Simulation summary

- amorphous InGaZnO4 with 6.9 OH per nm², reaction Hf(NMe2)4 → Hf(NMe2)3* + NMe2* (Hf(NMe2)4 = tetrakis(dimethylamido)hafnium), 1.16 nm² cell: rev-vdW-DF2//r2SCAN+rVV10 (remark: r2SCAN+rVV10 missed its lab check on barriers; crowded by its periodic images; one patch of a glass that a learned potential made; the saddle may be that of another motion; the slab has a lower form) ETS relative to the separated reactants -1.49 eV